First-principles data

VN(001)/P4mm-KNbO3(001)/VN(001) capacitor under short-circuit boundary conditions, 17 cation planes thick, ending in KO, rock-salt VN strained to fit the film, abrupt single-domain model, polarity named as it started; r2SCAN+rVV10 (remark: the same calculation in HSE06 missed its lab check; the film lost most of its polarization as it relaxed; carriers spilled into the film in r2SCAN+rVV10, so barriers and fields reflect a pinned band edge, not the interface; rough, as the potential in the film isn't linear); EC − EF at the interface that the polarisation points away from: -0.52 eV; n-type Schottky barrier with polarisation pointing towards the interface: -0.54 eV; Schottky barrier for holes ΦBp (P away from the contact): 2.45 eV; hole Schottky barrier height with polarization pointing toward the interface: 2.47 eV
ferroelectric Pca2_1 Hf0.5Zr0.5O2(001) film sandwiched between W(110) electrodes under short-circuit conditions, 8 cation planes thick, ordered alloy, bcc W strained to fit the film, abrupt single-domain model, polarization counted from cubic fluorite, with Al in place of all the outermost cations and 1/2 O removed for each outermost cation at its top interface, polarized away from the top interface; RPBE on r2SCAN+rVV10 geometries (remark: the same calculation in HSE06 missed its lab check); EC − EF at the interface that the polarisation points away from: 2.19 eV; n-type Schottky barrier with polarisation pointing towards the interface: 1.78 eV; Schottky barrier for holes ΦBp (P away from the contact): 1.99 eV; hole Schottky barrier height with polarization pointing toward the interface: 2.41 eV
tetragonal (P4mm) PbTiO3(001) sandwiched between SrO-terminated SrNbO3(001) electrodes under short-circuit conditions, 17 cation planes thick, ending in TiO2, cubic perovskite SrNbO3 strained to fit the film, abrupt single-domain model; spin-polarized r2SCAN+rVV10 on geometries relaxed without spin (remark: the same calculation in HSE06 missed its lab check; sensitive to the k-mesh; carriers spilled into the film in r2SCAN+rVV10, so barriers and fields reflect a pinned band edge, not the interface); EC − EF at the interface that the polarisation points away from: -0.02 eV; n-type Schottky barrier with polarisation pointing towards the interface: -0.49 eV; Schottky barrier for holes ΦBp (P away from the contact): 1.93 eV; hole Schottky barrier height with polarization pointing toward the interface: 2.40 eV
tetragonal (P4mm) BaTiO3(001) sandwiched between IrO2-terminated SrIrO3(001) electrodes under short-circuit conditions, 17 cation planes thick, ending in BaO, cubic perovskite SrIrO3 strained to fit the film, abrupt single-domain model; spin-polarized r2SCAN+rVV10 on geometries relaxed without spin (remark: the same calculation in HSE06 missed its lab check; a band edge is near the Fermi level in r2SCAN+rVV10, so carriers may spill into the film); EC − EF at the interface that the polarisation points away from: 0.89 eV; n-type Schottky barrier with polarisation pointing towards the interface: 0.16 eV; Schottky barrier for holes ΦBp (P away from the contact): 1.31 eV; hole Schottky barrier height with polarization pointing toward the interface: 2.04 eV
a shorted capacitor of tetragonal (P4mm) BaTiO3 (001) between Rh-ended RhAl(001) electrodes, 17 cation planes thick, ending in TiO2, CsCl-type RhAl strained to fit the film, abrupt single-domain model; LDA on r2SCAN+rVV10 geometries (remark: the same calculation in HSE06 missed its lab check; the electrode is strained by up to 5.7%; carriers spilled into the film in r2SCAN+rVV10, so barriers and fields reflect a pinned band edge, not the interface); EC − EF at the interface that the polarisation points away from: 0.15 eV; n-type Schottky barrier with polarisation pointing towards the interface: -0.27 eV; Schottky barrier for holes ΦBp (P away from the contact): 1.61 eV; hole Schottky barrier height with polarization pointing toward the interface: 2.03 eV
a shorted capacitor of wurtzite Al0.67Sc0.33N (0001) between Zr(0001) electrodes, 8 cation planes thick, ordered alloy with zigzag chains of the rarer cation, hcp Zr strained to fit the film, single domain; self-consistent HSE06 on r2SCAN+rVV10 geometries (remark: the same calculation in HSE06 missed its lab check; an interface reacted; a hybrid is unreliable in the metal); EC − EF at the interface that the polarisation points away from: 0.53 eV; n-type Schottky barrier with polarisation pointing towards the interface: 0.59 eV; Schottky barrier for holes ΦBp (P away from the contact): 3.62 eV; hole Schottky barrier height with polarization pointing toward the interface: 3.56 eV
metal-ferroelectric-metal stack of (001)-oriented P4mm BaTiO3 and Rh(001) electrodes at zero bias, 16 cation planes thick, ending in TiO2 below and BaO above, fcc Rh strained to fit the film, abrupt single-domain model, polarized toward the top interface; PBEsol with a finer k-mesh on r2SCAN+rVV10 geometries (remark: the same calculation in HSE06 missed its lab check); EC − EF at the interface that the polarisation points away from: 0.30 eV; n-type Schottky barrier with polarisation pointing towards the interface: 0.61 eV; Schottky barrier for holes ΦBp (P away from the contact): 1.53 eV; hole Schottky barrier height with polarization pointing toward the interface: 1.22 eV
a shorted capacitor of tetragonal (P4mm) BaTiO3 (001) between Pt(001) electrodes, 13 cation planes thick, ending in BaO, fcc Pt strained to fit the film, abrupt single-domain model; PBEsol on r2SCAN+rVV10 geometries (remark: the same calculation in HSE06 missed its lab check); EC − EF at the interface that the polarisation points away from: 0.46 eV; n-type Schottky barrier with polarisation pointing towards the interface: 0.84 eV; Schottky barrier for holes ΦBp (P away from the contact): 1.37 eV; hole Schottky barrier height with polarization pointing toward the interface: 1.00 eV
a shorted capacitor of polar (Pca21) ZrO2 (001) between Co-ended CoSi2(001) electrodes, 8 cation planes thick, fluorite-type CoSi2 strained to fit the film, abrupt single-domain model, polarization counted from cubic fluorite; self-consistent HSE06 on r2SCAN+rVV10 geometries (remark: the same calculation in HSE06 missed its lab check; a hybrid is unreliable in the metal); EC − EF at the interface that the polarisation points away from: 1.84 eV; n-type Schottky barrier with polarisation pointing towards the interface: 3.12 eV; Schottky barrier for holes ΦBp (P away from the contact): 3.73 eV; hole Schottky barrier height with polarization pointing toward the interface: 2.45 eV
wurtzite GaN(0001) capacitor with shorted CoAl(110) electrodes, 8 cation planes thick, CsCl-type CoAl strained to fit the film, abrupt single-domain model; RPBE on r2SCAN+rVV10 geometries (remark: the same calculation in HSE06 missed its lab check; sensitive to spin; in GaN, electron barriers came out too high and hole barriers too low); EC − EF at the interface that the polarisation points away from: 0.43 eV; n-type Schottky barrier with polarisation pointing towards the interface: 1.21 eV; Schottky barrier for holes ΦBp (P away from the contact): 1.57 eV; hole Schottky barrier height with polarization pointing toward the interface: 0.79 eV
short-circuited TiN(111)/Ga0.67Sc0.33N(0001)/TiN(111) capacitor with a wurtzite film and N-terminated electrodes, 8 cation planes thick, ordered alloy with zigzag chains of the rarer cation, rock-salt TiN strained to fit the film, abrupt single-domain model; r2SCAN+rVV10 (remark: the same calculation in HSE06 missed its lab check); EC − EF at the interface that the polarisation points away from: 2.86 eV; n-type Schottky barrier with polarisation pointing towards the interface: 2.25 eV; Schottky barrier for holes ΦBp (P away from the contact): 0.58 eV; hole Schottky barrier height with polarization pointing toward the interface: 1.19 eV
a shorted capacitor of tetragonal (P4mm) PbTiO3 (001) between Pt(001) electrodes, 21 cation planes thick, ending in PbO, fcc Pt strained to fit the film, abrupt single-domain model; LDA on r2SCAN+rVV10 geometries (remark: the same calculation in HSE06 missed its lab check); EC − EF at the interface that the polarisation points away from: 1.00 eV; n-type Schottky barrier with polarisation pointing towards the interface: 0.67 eV; Schottky barrier for holes ΦBp (P away from the contact): 0.63 eV; hole Schottky barrier height with polarization pointing toward the interface: 0.96 eV
a shorted capacitor of tetragonal (P4mm) BaTiO3 (001) between RuO2-ended SrRuO3(001) electrodes, 13 cation planes thick, ending in BaO, cubic perovskite SrRuO3 strained to fit the film, abrupt single-domain model; PBEsol with a finer k-mesh on r2SCAN+rVV10 geometries (remark: the same calculation in HSE06 missed its lab check; sensitive to spin; a band edge may be pinned at the Fermi level); EC − EF at the interface that the polarisation points away from: 0.70 eV; n-type Schottky barrier with polarisation pointing towards the interface: 0.20 eV; Schottky barrier for holes ΦBp (P away from the contact): 1.10 eV; hole Schottky barrier height with polarization pointing toward the interface: 1.59 eV
ferroelectric o-phase (Pca21) ZrO2 (001) layer between two grounded N-terminated MoN (0001) contacts, 8 cation planes thick, NiAs-type MoN strained to fit the film, abrupt single-domain model, polarization counted from cubic fluorite; PBEsol with a finer k-mesh on r2SCAN+rVV10 geometries (remark: the same calculation in HSE06 missed its lab check; the electrode is strained by up to 7.6%; an electrode reconstructed); EC − EF at the interface that the polarisation points away from: 1.43 eV; n-type Schottky barrier with polarisation pointing towards the interface: 2.77 eV; Schottky barrier for holes ΦBp (P away from the contact): 2.43 eV; hole Schottky barrier height with polarization pointing toward the interface: 1.09 eV
wurtzite-structured GaN(0001) thin film with titanium-terminated TiB2(0001) top and bottom electrodes shorted together, 8 cation planes thick, AlB2-type TiB2 strained to fit the film, abrupt single-domain model; PBEsol with a finer k-mesh on r2SCAN+rVV10 geometries (remark: the same calculation in HSE06 missed its lab check; the electrode is strained by up to 5.2%; carriers spilled into the film in r2SCAN+rVV10, so barriers and fields reflect a pinned band edge, not the interface; in GaN, electron barriers came out too high and hole barriers too low); EC − EF at the interface that the polarisation points away from: -0.17 eV; n-type Schottky barrier with polarisation pointing towards the interface: 0.71 eV; Schottky barrier for holes ΦBp (P away from the contact): 2.06 eV; hole Schottky barrier height with polarization pointing toward the interface: 1.18 eV
a shorted capacitor of tetragonal (P42/nmc) HfO2 (100) between Ti-ended TiN(111) electrodes, 8 cation planes thick, clamped to the polar phase's lattice, pseudocubic indices, fourfold axis in the plane along the polar phase's long axis, rock-salt TiN strained to fit the film, abrupt single-domain model; RPBE on r2SCAN+rVV10 geometries (remark: the same calculation in HSE06 missed its lab check); electron injection barrier (average of top and bottom contacts): 0.78 eV; hole injection barrier averaged over the top and bottom electrodes: 3.98 eV
a shorted capacitor of tetragonal (P4mm) PbTiO3 (001) between RuO2-ended SrRuO3(001) electrodes, 17 cation planes thick, ending in PbO, cubic perovskite SrRuO3 strained to fit the film, abrupt single-domain model, with Sr in place of all the outermost cations at its top interface, polarized toward the top interface; r2SCAN+rVV10 (remark: the same calculation in HSE06 missed its lab check; carriers spilled into the film in r2SCAN+rVV10, so barriers and fields reflect a pinned band edge, not the interface); EC − EF at the interface that the polarisation points away from: 1.19 eV; n-type Schottky barrier with polarisation pointing towards the interface: -0.29 eV; Schottky barrier for holes ΦBp (P away from the contact): 0.75 eV; hole Schottky barrier height with polarization pointing toward the interface: 2.24 eV
tetragonal (P4mm) PbZr0.5Ti0.5O3(001) sandwiched between VO2-terminated SrVO3(001) electrodes under short-circuit conditions, 17 cation planes thick, ending in PbO, ordered alloy, cubic perovskite SrVO3 strained to fit the film, abrupt single-domain model; RPBE on r2SCAN+rVV10 geometries (remark: the same calculation in HSE06 missed its lab check; sensitive to spin; a band edge is near the Fermi level in r2SCAN+rVV10, so carriers may spill into the film); EC − EF at the interface that the polarisation points away from: 1.12 eV; n-type Schottky barrier with polarisation pointing towards the interface: 0.00 eV; Schottky barrier for holes ΦBp (P away from the contact): 1.38 eV; hole Schottky barrier height with polarization pointing toward the interface: 2.50 eV
ZrO2(100) thin-film capacitor (tetragonal P42/nmc phase, Mo(110) electrodes, short-circuited), 8 cation planes thick, clamped to the polar phase's lattice, pseudocubic indices, fourfold axis in the plane along the polar phase's long axis, bcc Mo strained to fit the film, abrupt single-domain model; RPBE on r2SCAN+rVV10 geometries (remark: the same calculation in HSE06 missed its lab check); electron injection barrier (average of top and bottom contacts): 0.72 eV; hole injection barrier averaged over the top and bottom electrodes: 3.41 eV
ferroelectric Pca2_1 Hf0.5Zr0.5O2(001) film sandwiched between Mo(110) electrodes under short-circuit conditions, 8 cation planes thick, ordered alloy, bcc Mo strained to fit the film, abrupt single-domain model, polarization counted from cubic fluorite, with 1/2 F added for each outermost cation at its top interface, polarized toward the top interface; r2SCAN+rVV10 (remark: the same calculation in HSE06 missed its lab check); EC − EF at the interface that the polarisation points away from: 1.66 eV; n-type Schottky barrier with polarisation pointing towards the interface: 1.75 eV; Schottky barrier for holes ΦBp (P away from the contact): 2.94 eV; hole Schottky barrier height with polarization pointing toward the interface: 2.85 eV
wurtzite Al0.67Sc0.33N(0001) thin-film capacitor with its top and bottom Mo(110) electrodes shorted together, 10 cation planes thick, ordered alloy with zigzag chains of the rarer cation, bcc Mo strained to fit the film, abrupt single-domain model; HSE06 band edges on the r2SCAN+rVV10 line-up (remark: this method missed its lab check); EC − EF at the interface that the polarisation points away from: 1.36 eV; n-type Schottky barrier with polarisation pointing towards the interface: 1.77 eV; Schottky barrier for holes ΦBp (P away from the contact): 2.88 eV; hole Schottky barrier height with polarization pointing toward the interface: 2.47 eV
wurtzite Al0.67Sc0.33N(0001) thin-film capacitor with its top and bottom Au(111) electrodes shorted together, 8 cation planes thick, ordered alloy with zigzag chains of the rarer cation, fcc Au strained to fit the film, abrupt single-domain model; LDA on r2SCAN+rVV10 geometries (remark: the same calculation in HSE06 missed its lab check; an electrode reconstructed); EC − EF at the interface that the polarisation points away from: 1.75 eV; n-type Schottky barrier with polarisation pointing towards the interface: 1.11 eV; Schottky barrier for holes ΦBp (P away from the contact): 0.78 eV; hole Schottky barrier height with polarization pointing toward the interface: 1.42 eV
short-circuited RuAl(110)/HfO2(001)/RuAl(110) capacitor with a ferroelectric Pca2_1 film, 8 cation planes thick, CsCl-type RuAl strained to fit the film, abrupt single-domain model, polarization counted from cubic fluorite; TASK on r2SCAN+rVV10 geometries (remark: the same calculation in HSE06 missed its lab check); EC − EF at the interface that the polarisation points away from: 2.35 eV; n-type Schottky barrier with polarisation pointing towards the interface: 2.84 eV; Schottky barrier for holes ΦBp (P away from the contact): 3.53 eV; hole Schottky barrier height with polarization pointing toward the interface: 3.04 eV
a shorted capacitor of tetragonal (P4mm) KNbO3 (001) between RuO2-ended SrRuO3(001) electrodes, 17 cation planes thick, ending in KO, cubic perovskite SrRuO3 strained to fit the film, abrupt single-domain model; RPBE on r2SCAN+rVV10 geometries (remark: the same calculation in HSE06 missed its lab check; sensitive to spin; a band edge may be pinned at the Fermi level); EC − EF at the interface that the polarisation points away from: 0.96 eV; n-type Schottky barrier with polarisation pointing towards the interface: 0.13 eV; Schottky barrier for holes ΦBp (P away from the contact): 0.67 eV; hole Schottky barrier height with polarization pointing toward the interface: 1.51 eV
a shorted capacitor of tetragonal (P4mm) PbTiO3 (001) between Rh-ended RhAl(001) electrodes, 17 cation planes thick, ending in TiO2, CsCl-type RhAl strained to fit the film, abrupt single-domain model; TASK on r2SCAN+rVV10 geometries (remark: the same calculation in HSE06 missed its lab check; the electrode is strained by up to 7.8%; carriers spilled into the film in r2SCAN+rVV10, so barriers and fields reflect a pinned band edge, not the interface); EC − EF at the interface that the polarisation points away from: 0.98 eV; n-type Schottky barrier with polarisation pointing towards the interface: -0.32 eV; Schottky barrier for holes ΦBp (P away from the contact): 1.53 eV; hole Schottky barrier height with polarization pointing toward the interface: 2.83 eV
a shorted capacitor of wurtzite AlN (0001) between Ir(110) electrodes, 8 cation planes thick, fcc Ir strained to fit the film, abrupt single-domain model; RPBE on r2SCAN+rVV10 geometries (remark: the same calculation in HSE06 missed its lab check); EC − EF at the interface that the polarisation points away from: 2.89 eV; n-type Schottky barrier with polarisation pointing towards the interface: 2.41 eV; Schottky barrier for holes ΦBp (P away from the contact): 1.43 eV; hole Schottky barrier height with polarization pointing toward the interface: 1.91 eV
ferroelectric Pca2_1 HfO2(001) film sandwiched between Mo(110) electrodes under short-circuit conditions, 6 cation planes thick, bcc Mo strained to fit the film, abrupt single-domain model, polarization counted from cubic fluorite; RPBE on r2SCAN+rVV10 geometries (remark: the same calculation in HSE06 missed its lab check; the film is so thin that its interfaces distort its middle); EC − EF at the interface that the polarisation points away from: 1.83 eV; n-type Schottky barrier with polarisation pointing towards the interface: 2.02 eV; Schottky barrier for holes ΦBp (P away from the contact): 2.78 eV; hole Schottky barrier height with polarization pointing toward the interface: 2.59 eV
short-circuited NiSi2(111)/GaN(0001)/NiSi2(111) capacitor with a wurtzite film and Si-terminated electrodes, 8 cation planes thick, fluorite-type NiSi2 strained to fit the film, abrupt single-domain model; RPBE on r2SCAN+rVV10 geometries (remark: the same calculation in HSE06 missed its lab check; carriers spilled into the film in r2SCAN+rVV10, so barriers and fields reflect a pinned band edge, not the interface; in GaN, electron barriers came out too high and hole barriers too low); EC − EF at the interface that the polarisation points away from: -0.30 eV; n-type Schottky barrier with polarisation pointing towards the interface: 0.72 eV; Schottky barrier for holes ΦBp (P away from the contact): 2.29 eV; hole Schottky barrier height with polarization pointing toward the interface: 1.27 eV
a shorted capacitor of polar (Pca21) Hf0.5Zr0.5O2 (111) between Ru(0001) electrodes, 6 cation planes thick, ordered alloy, hcp Ru strained to fit the film, abrupt single-domain model, polarization counted from cubic fluorite, with 1/2 F added for each outermost cation at its top interface, polarized toward the top interface; RPBE on r2SCAN+rVV10 geometries (remark: the same calculation in HSE06 missed its lab check); EC − EF at the interface that the polarisation points away from: 1.68 eV; n-type Schottky barrier with polarisation pointing towards the interface: 1.92 eV; Schottky barrier for holes ΦBp (P away from the contact): 2.50 eV; hole Schottky barrier height with polarization pointing toward the interface: 2.27 eV
slab of hexagonal wurtzite Al0.67Sc0.33N(0001) in contact on both sides with the (0001) surface of short-circuited hafnium electrodes, 8 cation planes thick, ordered alloy with zigzag chains of the rarer cation, hcp Hf strained to fit the film, single domain; RPBE on r2SCAN+rVV10 geometries (remark: the same calculation in HSE06 missed its lab check; an interface reacted; a band edge is near the Fermi level in r2SCAN+rVV10, so carriers may spill into the film); EC − EF at the interface that the polarisation points away from: 0.06 eV; n-type Schottky barrier with polarisation pointing towards the interface: 0.76 eV; Schottky barrier for holes ΦBp (P away from the contact): 2.79 eV; hole Schottky barrier height with polarization pointing toward the interface: 2.09 eV
short-circuited TiN(110)/Hf0.5Zr0.5O2(001)/TiN(110) capacitor with a ferroelectric Pca2_1 film, 8 cation planes thick, ordered alloy, rock-salt TiN strained to fit the film, abrupt single-domain model, polarization counted from cubic fluorite; PBEsol with a finer k-mesh on r2SCAN+rVV10 geometries (remark: the same calculation in HSE06 missed its lab check); EC − EF at the interface that the polarisation points away from: 1.64 eV; n-type Schottky barrier with polarisation pointing towards the interface: 0.63 eV; Schottky barrier for holes ΦBp (P away from the contact): 2.36 eV; hole Schottky barrier height with polarization pointing toward the interface: 3.38 eV
metal–ferroelectric–metal stack (P4mm PbTiO3 (001) film, NiAl (001) electrodes with Ni termination, short-circuited), 17 cation planes thick, ending in PbO, CsCl-type NiAl strained to fit the film, abrupt single-domain model; PBEsol with a finer k-mesh on r2SCAN+rVV10 geometries (remark: the same calculation in HSE06 missed its lab check; a band edge may be pinned at the Fermi level); EC − EF at the interface that the polarisation points away from: 0.94 eV; n-type Schottky barrier with polarisation pointing towards the interface: 0.33 eV; Schottky barrier for holes ΦBp (P away from the contact): 0.73 eV; hole Schottky barrier height with polarization pointing toward the interface: 1.34 eV